Computed values

Formula & Space group & Functional & net magnetization [Bohr magnetons per atom] \\
\hline
OsMn3Ta2C & P4/mmm & r2SCAN & 0.72 \\